crystal & space group & functional & computed minimum direct band gap [eV] & computed energy gap including spin-orbit interaction [eV] \\
\hline
SrHgNiF6 & P-31c, no. 163 & HSE06 & 4.21 & 4.12 \\